Computed values

Ra2CuAmO6 (I4/mmm) / HSE06 / calculated bandgap energy: 1.8 eV
tetragonal Sr2MgGa4Ge3 (P-4m2) / r2SCAN / real part ε_1 of the complex permittivity for 633 nm light: 0.79 / imaginary relative permittivity (2nk) at 633 nm: 29